r²SCAN predicts that substitutional selenium on the carbon site in zinc blende silicon carbide (charge state +2) has an on-site force constant of Se (in any direction) of 22.3 eV/Å².